Computed values

## amorphous SiO2 with 4.1 OH per nm², reaction AcOH → OAc* + H* (by O-H scission, opening one of the surface's Si-O bonds; AcOH = acetic acid), 1.45 nm² cell
optB88-vdW//r²SCAN+rVV10 results
remark: r2SCAN+rVV10 missed its lab check on barriers; a lower path may exist; one patch of a glass that a learned potential made; the slab has a lower form
activation energy from the adsorbed state: 1.49 eV
E_TS relative to the separated reactants: 0.30 eV

## Si(100)-(2×1), with one H on each dimer atom, reaction Si-H* + MoO2Br2 → Si-(MoO2Br2·H)*, 1.18 nm² cell
rev-vdW-DF2//r²SCAN+rVV10 results
remark: r2SCAN+rVV10 missed its lab check on barriers
activation energy from the adsorbed state: 0.70 eV
E_TS relative to the separated reactants: 0.29 eV

## adsorbate-free Si(001)-(2×1), reaction Ge2H6(g) → Ge2H5* + H* (dissociative adsorption) at the two atoms of one dimer (bare Ge and bare Ge), lateral cell area of 2.36 nm²
RPBE//r²SCAN+rVV10 results
remark: r2SCAN+rVV10 missed its lab check on barriers; a barrierless path may exist
activation barrier relative to the adsorbed state: 0.60 eV
E_TS relative to separated reactants: 0.67 eV
activation energy of the reverse reaction: 1.75 eV
E_a,overall (largest energy increase from any state to a later one): 0.67 eV

## beta-Si₃N₄ (0001) surface, 6.0 NH₂/nm² + 6.0 NH/nm², reaction N-H* + SiMe3(NMe2) → N-SiMe2(NMe2)* + CH4 (first ligand exchange), lateral cell area of 1.50 nm²
RPBE//r²SCAN+rVV10 results
remark: r2SCAN+rVV10 missed its lab check on barriers
activation barrier relative to the adsorbed state: 3.17 eV
E_TS relative to separated reactants: 3.37 eV
reverse barrier height with respect to the products in their adsorbed state: 3.36 eV
overall kinetic barrier for reaction and desorption (largest cumulative climb between any state and a later one): 3.37 eV

## hydroxylated monoclinic HfO₂(001) with 7.6 bridging OH/nm², reaction O-H* + AlMe2Cl → O-AlMeCl* + CH4 (first ligand exchange), lateral cell area of 1.06 nm²
HSE06-D3(BJ)//r²SCAN+rVV10 results
remark: r2SCAN+rVV10 missed its lab check on barriers
activation barrier relative to the adsorbed state: 0.48 eV
E_TS relative to separated reactants: -1.92 eV
reverse barrier height with respect to the products in their adsorbed state: 2.32 eV

## clean C54-TiSi₂(001) surface, reaction RuCpEt(CO)2 → Ru(C5H5)(CO)2* + Et* (RuCpEt(CO)2 = dicarbonyl(cyclopentadienyl)(ethyl)ruthenium), slab cell with a surface area of 1.57 nm²
RPBE//r²SCAN+rVV10 results
remark: r2SCAN+rVV10 missed its lab check on barriers; a higher saddle may lie on the way; includes a rearrangement of the surface; the adsorbed molecule has a nearly broken bond; the slab has a lower form
activation energy from the adsorbed state: 0.63 eV

## otherwise clean Ge(001)-2×1, reaction PH2* → PH* + H* (decomposition of an adsorbed fragment; the group's H moves to a surface Ge atom that is bonded to its site, and its P atom bonds to a surface Ge atom that is bonded to its site) at neighbouring atoms of two dimers in one row (Ge-PH2 and Ge-H), 2.56 nm² cell
RPBE//r²SCAN+rVV10 results
remark: r2SCAN+rVV10 missed its lab check on barriers
reaction barrier: 0.87 eV
activation energy of the reverse reaction: 0.77 eV